Within r2SCAN, harmonic, trigonal Mo₃TiCs₂O₁₂ (space group P321, No. 150) is found to have a lowest optical phonon at Γ (negative if imaginary) by r2SCAN of 29 cm⁻¹, a highest phonon at Γ without the LO shift by r2SCAN of 979 cm⁻¹, a lowest phonon among the waves that double the cell (negative if imaginary) by r2SCAN of -13 cm⁻¹, a most imaginary phonon (negative, or 0 if there is none) by r2SCAN of -13 cm⁻¹ and a top of the phonon spectrum by r2SCAN of 980 cm⁻¹.